Computed values

## gas-phase dissociative ionization e⁻ + HfBr(NMe2) → Hf(NMe2) + Br⁺ + 2 e⁻
ωB97M-V//ωB97X-D3(BJ) results
remark: not checked against measurements; includes a large, rough spin-orbit shift; the spin-orbit correction may lower a closed shell slightly too much
minimum energy thermochemically required for the reaction at 0 K: 16.17 eV

## low-density a-InGaZnO$_4$ (ρ = 5.24 g/cm³), O atom (bonded to 2 Ga and 1 Zn at 1.84 to 1.99 Å), quenched, defect-free, sample ID 2
r2SCAN with semicore states results
remark: such values missed their lab check; a learned potential made the glass
¹⁷O quadrupole coupling constant (C_Q): 5.53 MHz

## wurtzite-structure Al$_{0.67}$Sc$_{0.33}$N with 16.7% of its cation sites occupied by Y, (0001) epitaxial film, 0% biaxial strain, alloy modeled by one Al$_{24}$Sc$_{16}$Y$_8$N$_{48}$ SQS
r2SCAN+rVV10 results
Q$_{Bader}$(Al), mean: 2.48 e
Q$_{Bader}$(Sc), mean: 1.88 e
Q$_{Bader}$(Y), mean: 1.96 e
Q$_{Bader}$(N), mean: -2.20 e

## LaYO$_3$ (ilmenite type), sp. gr. R$\bar{3}$, zero applied stress
r2SCAN+rVV10 results
remark: not checked against measurements; the ilmenite-type cell's phonons weren't tested
average length of the bonds to lanthanum: 2.429 Å
ECN of La: 5.8
average length of the bonds to yttrium: 2.288 Å
ECN of Y: 5.9

## Sc(CH3NC(CH3)NCH2)(Me-amd) adsorbed on Sc/Si-terminated ScSi(010) (axes c < a < b), Me-amd: N,N'-dimethylacetamidinate
rev-vdW-DF2 results
remark: this method missed its lab check
E$_f$ (vs. Sc(s), CH$_4$(g), NH$_3$(g), H$_2$(g)): 3.53 eV

## adsorbed NH$_3$ on the Ru/Si-terminated (110) surface of CsCl-type RuSi, 0.97 nm² surface supercell
rev-vdW-DF2 results
remark: not checked against measurements; at best metastable in rev-vdW-DF2
mean energy of adsorption per adsorbed species at 7.2 nm⁻² (more negative = stronger binding, zero = unbound): -0.50 eV

## bare TiSi$_2$ (001) substrate (C54 phase), surface Ti atom (bonded to 6 Si, and to O and C of the adsorbate; level with the adsorbate-free surface's top heavy atom) beside reacted CoCp(CO)2 (split into C5H5Co (on Si and Ti), CO (on Ti) and CO (on Si and Ti)), areal coverage of 0.64 per square nanometer
RPBE ΔSCF on r2SCAN+rVV10 geometries results
remark: its lab check passed, but had no case like this; the thin slab distorts; the surface is metastable, as it has a lower form; other products may be lower
Ti 2p3/2 chemical shift referenced to the substrate's own Ti 2p3/2 line: 0.61 eV

## Al$_3$Sc [Pm$\bar{3}$m], randomly placed Sc vacancies, 5.8 defects per 100 lattice sites, i.e. 23% of the Sc sublattice
r2SCAN on PBEsol geometries results
approximate Sc share of the projected DOS at the Fermi level: 64 %
approximate Al share of the projected DOS at the Fermi level: 36 %

## isolated Cr⁰–Rb⁰ atom pair, lowest unrestricted SCF solution located
scalar-relativistic ωB97M-V results
remark: unlike r2SCAN's
N$_α$ − N$_β$ at R = 0.35 Å: 1
N$_α$ − N$_β$ at R = 1.5 Å: 3

## Pd ad-cluster of 6 atoms on Cu(100), lowest-energy structure found, unreacted with the surface
GGA-PBEsol results
remark: the same calculation in r2SCAN+rVV10 missed its lab check; a larger cell may hold a lower, longer shape
energy released per atom when isolated adatoms aggregate into the cluster (positive if exothermic): 0.34 eV
energy per atom above the bulk-metal reference: 0.19 eV
E$_{bind}$ per atom, free-atom reference (positive = stable): 4.26 eV
fragmentation energy, N → 4 + 2 atoms, both fragments adsorbed: 0.68 eV
fragmentation energy, N → 3 + 3 atoms, both fragments adsorbed: 0.74 eV

## Pd$_3$Pb$_2$As [Cmc2$_1$], r2SCAN-relaxed structure, c < b < a
LAK + Boltzmann transport with a constant mean free path results
remark: the same calculation in r2SCAN missed its lab check
ordinary Hall coefficient for B ∥ a and ω$_{cτ}$ ≪ 1 at 295 K (R$_H$ < 0 for electrons): -4.62 ×10⁻¹⁰ m³/C
low-field Hall coefficient R$_0$ for H ∥ b at T = 295 K: -3.31 ×10⁻¹⁰ m³/C
R$_H$ (ordinary, B → 0, B ∥ c, T = 295 K, negative if electron-like): -0.848 ×10⁻¹⁰ m³/C
ordinary Hall effect (OHE) coefficient averaged over orientations at 295 K (weak field, negative for electrons): -2.93 ×10⁻¹⁰ m³/C

## diamond cubic Si [Fd-3m], interstitial Si, charge -1, spin 1/2, about C2v symmetry, nucleus: Si with 4 Si at 2.35 to 2.36 Å, 6.72 Å from the atom with the most spin, mean of 4 alike
HSE results
remark: probably depends on the cell's size; sensitive to the k-mesh; rough, as it's sensitive to the k-mesh; the isotropic part lacks core polarization
smallest-magnitude principal value of the ²⁹Si hyperfine tensor: -6.10 MHz
²⁹Si A-tensor principal component of second-largest magnitude: -6.31 MHz
largest-magnitude principal component of A(²⁹Si): -7.06 MHz

## aqueous [RuOF$_4$(H$_2$O)] complex, triplet state, octahedral geometry
ωB97M-V/SMD//B3LYP-D4 with no outer waters results
min. Ru-F Wiberg bond order (WBO): 0.56
max Wiberg BO for Ru–F bonds: 0.62
Wiberg bond index (WBI) of the Ru–oxo bond: 1.82
Wiberg bond index between ruthenium and the aqua ligand: 0.20

## gas-phase reaction Ge(dmae)2 → Ge(dmae) + dmae, dmae: 2-dimethylaminoethoxo
CCSD(T)//PBE0-D3(BJ) results
remark: not checked against measurements
bond dissociation enthalpy at 298 K: 408.9 kJ mol⁻¹

## LiF (bulk) [Fm-3m], etch reaction LiF(s) + NH3(g) → LiF(NH3)(g)
ωB97M-V//r2SCAN+rVV10 results
remark: only r2SCAN+rVV10 has a lab check's verdict
overall reaction energy per atom removed: 2.06 eV

## isolated Be⁰–Ta⁰ atom pair, lowest state found, classical two-body scattering using the repulsive portion of V(R), COM collision energy
scalar-relativistic r2SCAN results
remark: not checked against measurements
σ$_m$ at 100 eV: 2.34 Å²
σ$_m$ at 300 eV: 1.32 Å²
σ$_m$ at 1000 eV: 0.615 Å²
σ$_m$ at 3000 eV: 0.271 Å²